{"compound": "O-site Cl dopant in amorphous InGaZnO (In/Ga/Zn = 1/2/1)", "system": "O site originally coordinated by Ga (1.85 Å), Zn (1.94 Å) and In (2.27 Å)", "method": "DD-PBE0", "remark": "a learned potential made the glass; not checked against measurements; one site in one model", "reaction energy for filling the oxygen vacancy with ½Cl2 (charge state 0 → +1, Fermi level at the CBM, negative if favorable) [eV]": -1.80, "reaction energy for filling the oxygen vacancy with ½Cl2 (charge state +2 → +1, Fermi level at the CBM, negative if favorable) [eV]": -3.82}
{"compound": "unsupported 8-cation-layer ZrO2 (112) slab cleaved from the tetragonal P42/nmc phase", "system": "indices based on a 3.6 × 3.6 × 5.2 Å unit cell, Cl substituted for 1 O per 37 Å² on each face, 2 Cl per O removed", "method": "PBEsol on r²SCAN+rVV10 geometries", "remark": "not checked against measurements; it may have no barrier to the lower form; only metastable", "surface energy σ (mean of both faces, relative to the crystal and free HCl and H2O at 0 K) [J/m2]": 0.50, "ΔE vs. bulk m-phase (P21/c) and free HCl and H2O at 0 K [meV per cation]": 222.3, "ΔE per O → 2 Cl exchange vs. the bare slab (HCl in, H2O out, negative if favorable) [eV]": -2.522, "absolute difference in E_vac between the top and bottom surfaces [eV]": 0.00}